According to r²SCAN+rVV10, the reaction O-H* + RuO4 → O-RuO3(OH)* at a full inhibitor layer of HCOOH (bound by HCOOH + OH* → CHO2* + H2O; 4.1 per nm²), less one molecule per cell, on a-SiO$_{2}$ (4.1 OH/nm²) (simulation cell cross-section 1.45 nm²) (remark: one patch of a glass that a learned potential made; the slab has a lower form) has a Bader partial charge on the reacting H atom in the transition-state structure of 0.65 e and a Bader partial charge on the reacting Ru atom in the transition-state structure of 2.45 e.
At the r²SCAN+rVV10 level, the reaction O-H* + Hf(MeCp)2Me(OMe) → O-Hf(MeCp)2Me* + MeOH (Hf(MeCp)2Me(OMe) = methoxo(methyl)bis(methylcyclopentadienyl)hafnium) at a full inhibitor layer of bis(dimethylamino)dimethylsilane (bound by SiMe2(NMe2)2 + H* → SiC4H12N* + C2H7N; 1.7 per nm²), less one molecule per cell, on a-HfO$_{2}$ (6.7 OH/nm²) (simulation cell cross-section 1.19 nm²) (remark: one patch of a glass that a learned potential made) shows a Bader partial charge on the reacting H atom in the transition-state structure of 0.65 e and a Bader partial charge on the reacting Hf atom in the transition-state structure of 2.27 e.
According to r²SCAN+rVV10, the reaction N-H* + SiH2(NHtBu)2 → N-SiH2(NHtBu)* + tBuNH2 (first ligand exchange) on β-Si$_{3}$N$_{4}$(0001) with mixed NH$_{2}$ (6.0 per nm²) and NH (6.0 per nm²) termination (periodic surface cell, 1.50 nm²) has a q$_{Bader}$ of the reacting H atom at the TS of 0.49 e and a q$_{Bader}$ of the reacting Si atom at the TS of 3.03 e.